DFT results

Task: estimate the PBE+D3 result for a (11-20)-oriented surface of MgZnO<sub>2</sub> [P3m1, No. 156] (4.9 Å thick).
Answer: VBM depth below vacuum 5.60 eV